Simulation summary

| formula | space group | case | theory | relative energy vs. P63mc ordering [meV atom⁻¹] |
|---|---|---|---|---|
| GaAl2Sb3 | P3m1 | P3m1 order with 17% unlike pairs | PET-OMat-S (machine-learned potential) | -0.474 |